DFT results

1. LuAu₂ in No. 139, crystal structure from r2SCAN: r²SCAN + Boltzmann transport with a constant mean free path (remark: not checked against measurements) relative resistivity change in a transverse magnetic field (orbital effect, averaged over three axes, B times mean free path of 100 T nm) 0.53 %, relative resistivity change in a transverse magnetic field (orbital effect, averaged over three axes, B times mean free path of 1000 T nm) 19 %, longitudinal orbital MR ratio [ρ(B) − ρ(0)]/ρ(0) at Bℓ = 100 T nm, three-axis mean 0.26 %, longitudinal orbital MR ratio [ρ(B) − ρ(0)]/ρ(0) at Bℓ = 1000 T nm, three-axis mean 11 %
2. aqueous cleavage of the Ti-N bond of Ti(OH)3-NHTi(OH)3 (a cluster model of the oxidised surface of a nitride of Ti) by acetic acid, 3 additional explicit water molecules, 1 M etchant, pathway in which the metal first binds the incoming group: PBE0-D3(BJ)/SMD//B3LYP-D4 (remark: this method missed its lab check; the change with temperature is unreliable; a lower path may exist; the metal has fewer neighbors than in many solids, so may react far more easily than its film; the metal may hold too few waters; ωB97M-V's barriers on metals are below measured ones; forms with a further bridge, which can be much lower, were left out) log10 k (Eyring, per bond, k in s⁻¹, 80 °C, 1 M etchant) 10.1
3. Mo at the Σ7 (321)[-111] symmetric tilt grain boundary in fcc Rh, one solute atom per 0.81 nm²: r²SCAN (remark: not checked against measurements; the host has moments that may be an artifact) E_seg^FS (substitutional site in bulk Rh → most stable site on either fracture surface, negative = bound) -0.25 eV
4. TiO₂ (rutile), P21/c phase under (101) epitaxial strain to match IrO₂: HSE06 on r²SCAN+rVV10 geometries (remark: not checked against measurements) calculated energy band gap 3.44 eV
5. Al(EtCp)Cl2 adsorbed on Al/Co-terminated CoAl(110): RPBE//rev-vdW-DF2 (remark: the same calculation in rev-vdW-DF2 missed its lab check on binding energies) harmonic Gibbs free energy of adsorption at 10 Pa and 200 °C 0.35 eV, harmonic Gibbs free energy of adsorption at 10 Pa and 300 °C 0.67 eV, harmonic Gibbs free energy of adsorption at 10 Pa and 400 °C 0.97 eV
6. the reaction Ru(cymene)(chd)* + O* → Ru(cyclo[C(CH(CH3)2)CHCHC(CH2)CHCH])(chd)* + OH* on Ru(0001), chd: 1,3-cyclohexadiene, cymene: p-cymene: harmonic transition-state theory on r²SCAN+rVV10//rev-vdW-DF2 (remark: the same calculation in rev-vdW-DF2 missed its lab check on barriers) log10 of the forward rate constant in s⁻¹ at 200 °C, per site at unit coverages -1.9, log10 of the forward rate constant in s⁻¹ at 300 °C, per site at unit coverages 0.7, log10 of the forward rate constant in s⁻¹ at 400 °C, per site at unit coverages 2.5, log10(k_rev/s⁻¹) at 300 °C, per site at unit coverages -20.2
7. amorphous In-Ga oxide (In:Ga = 2:1), Ga atom (bonded to 5 O; 3.89 Å from the defect) at an O vacancy (charge +2; the missing O was bonded to 3 In and 1 Ga; nearest metals Ga at 2.1 Å, In at 2.2 Å, In at 2.6 Å, In at 2.6 Å and Ga at 3.3 Å): HSE06 on r²SCAN geometries (remark: such values missed their lab check; a learned potential made the glass) C_Q(⁷¹Ga) 12.2 MHz
8. H-covered InP(001)-2×2, reaction Ga(C2H5)3(g) + H* → Ga(C2H5)2* + C2H6(g) (exchange with a surface group; the molecule's C atom bonds to the surface group's H atom, and the rest of the molecule stays on the surface) at a surface P atom, one hydrogen atom per dimer, 1.39 nm² surface cell: RPBE//r²SCAN+rVV10 (remark: not checked against measurements) Ea (relative to the adsorbed state) 0.65 eV, apparent barrier referenced to separated reactants 0.84 eV, Eb,rev referenced to the adsorbed products 1.18 eV
9. gaseous GeH2(NHMe2), name: (dimethylamine)dihydridogermanium: ωB97M-V//ωB97X-D3(BJ) Ge 4p character of the vertically ionized orbital 60 %, Ge 4s character of the vertically ionized orbital 22 %, H 1s character of the vertically ionized orbital 15 %, r_rms (ionized orbital, vertical ionization) 1.7 Å
10. gaseous tris(tert-butyl)gallium (Ga(tBu)3), Ga atom (bonded to 3 C), isolated molecule: r²SCAN+rVV10 internuclear distance of the gallium-carbon bond 2.02 Å
11. second transition state in the aqueous cleavage of the B-O bond of [B(OH)3-OSiH3]⁻ (a cluster model of borosilicate glass) by HF with H3O⁺, 3 further explicit waters, etchant at 1 mol/L, its parts already together, dissociative path; at this point: B-F forms and H transfer: ωB97M-V/SMD//B3LYP-D4 intrinsic atomic orbital (IAO) charge on the B center 0.94 e, IAO partial charge of the leaving oxygen atom -0.91 e, Wiberg bond index of the forming B–F bond 0.27
12. SiH₃Cl adsorption complex on clean Mo(110), 0.89 intact molecules per nm²: RPBE (remark: at best metastable, as a reacted form is lower in r2SCAN+rVV10) shortest bond from adsorbate Si to surface Mo 2.52 Å